HSE06 hybrid DFT gives WNi$_{7}$ in Fm$\bar{3}$m (+0.8% axial strain in the [111] direction) an electronic density of states near the Fermi level (within about 0.2 eV) of 0.301 states/eV per atom and a spin polarization near the Fermi level of -52.45 %. DFT-LDA gives Nb2Pd4InGa in Pmmm (+2.25% shear strain between [001] and [100]) an electronic density of states near the Fermi level (within about 0.2 eV) of 0.658 states/eV per atom.